Simulation summary

AuSn8Sb in C222, +1.5% biaxial strain in the (001) plane
functional: r2SCAN+rVV10
mean density of states in a window of roughly ±0.2 eV centred on EF: 0.459 states/eV per atom